First-principles data

At the DFT-HSE06 level, an O vacancy paired with Hf substituting for Si (V_O–Hf_Si) in alpha-quartz SiO2 (P3221) (charge -1, spin 1/2, about C1 symmetry, nucleus: Si with 3 O at 1.68 Å and 1 Hf at 2.62 Å, 2.62 Å from the atom with the most spin) (remark: a lower, rearranged state exists; the isotropic part lacks core polarization) shows a ²⁹Si HFC Axx (principal value of smallest magnitude) of 55.4 MHz, a median-magnitude eigenvalue of A(²⁹Si) of 79.8 MHz and a ²⁹Si HF tensor principal value Aii (largest in magnitude) of 89.1 MHz.

According to DFT-HSE06, Ni substituting for Si (Ni_Si) in 4H-SiC (4H polytype, charge -2, spin 1, on the hexagonal site of Si, about C3v symmetry, nucleus: Si with 4 C at 1.83 to 1.91 Å, 3.06 Å from the atom with the most spin, mean of 6 alike) (remark: the isotropic part lacks core polarization) has a ²⁹Si HFC Axx (principal value of smallest magnitude) of 0.12 MHz, a median-magnitude eigenvalue of A(²⁹Si) of -0.59 MHz and a ²⁹Si HF tensor principal value Aii (largest in magnitude) of -0.95 MHz.